Simulation summary

Q: What does DFT-r2SCAN give for Li₂Mg₂SiSr₂Te₃ in Pm?
A: The cell volume per atom is 29 Å³ per atom.

Q: What does DFT-r2SCAN give for As₄Hf₃O₁₈Sn in Cm?
A: The cell volume per atom is 14 Å³ per atom.

Task: estimate the r2SCANh result for InTe₂Y in R-3m.
Answer: cell volume per atom 34 Å³ per atom

Task: estimate the DFT-r2SCAN result for BaLaAlHfO6 in F-43m.
Answer: cell volume per atom 13 Å³ per atom

Q: What does r2SCAN+U give for CuIrNi₁₆O₁₈ in P312?
A: The cell volume per atom is 9 Å³ per atom.

Q: What does HSE06+D3 give for O₄PbU in Pbcm?
A: The cell volume per atom is 15 Å³ per atom.

Q: What does DFT-r2SCAN give for B₈InNb₂SbSc₃ in P3m1?
A: The cell volume per atom is 12 Å³ per atom.

Task: estimate the DFT-r2SCAN result for Hf3Si2N2 in P63/mmc.
Answer: cell volume per atom 14 Å³ per atom